r²SCAN molecular dynamics predicts that the recoil ejection of Rh from the surface of bare Rh(111) slab (E_recoil = 7.48 eV, directed along the outward normal, on the topmost Rh (9 Rh–Rh bonds to the slab), A_cell = 0.75 nm², T = 0 K, single run) has a magnetic moment within the Rh's atomic spheres (at 15 fs) of 1.00 μB, a magnetic moment within the Rh's atomic spheres (at 30.61 fs) of 1.42 μB, a magnetic moment within the Rh's atomic spheres (at 44.8 fs) of 1.62 μB, a magnetic moment within the Rh's atomic spheres (at 64.11 fs) of 1.74 μB, a magnetic moment within the Rh's atomic spheres (at 83.07 fs) of 1.82 μB and a magnetic moment within the Rh's atomic spheres (at 110.9 fs) of 1.91 μB.